[one-shot HSE06 on r²SCAN+rVV10 orbitals and geometries] isolated slab with 6 metal-atom layers built from bulk ferroelectric Pca21 Hf0.5Zr0.5O2 in the (010) orientation, polar axis c, Hf and Zr in alternate planes, 2×1 cell, bare, doped with 1 Ti for Hf per 53 Å² cell, dopants in the outermost cation layer (remark: not checked against measurements): solution energy (taking up rutile TiO2 and giving off monoclinic HfO2) = -0.591 eV per Ti